Computed values

At the HSE06+D3(BJ) level, monoclinic Hf3TaS6Se2 (space group C2/m) shows an enthalpy of formation of -1.59 eV per atom.